La6N5F (space group P3112); r²SCAN; net magnetic moment: 0.00 μB/atom
Ba16ThSn15O48 (space group Fm-3m); B3LYP; net magnetic moment: 0.00 μB/atom
CuMgZn8S9I (space group Pmc21); r2SCAN+rVV10; net magnetic moment: 0.00 μB/atom
Ho2YbN2 (space group P-3m1); r2SCAN+D4 (remark: 4f moments left out; the magnetic order is undecided); net magnetic moment: 0.03 μB/atom
Rb2CoTe3O12 (space group P-1); r2SCAN+U; net magnetic moment: 0.00 μB/atom
SrTiO3 (space group C2/m); r2SCANh; net magnetic moment: 0.00 μB/atom
Mg15BeO16 (space group P42/nmc); r2SCAN0; net magnetic moment: 0.00 μB/atom
CsTi3O6 (space group Immm); r²SCAN (remark: the magnetic order is undecided); net magnetic moment: 0.10 μB/atom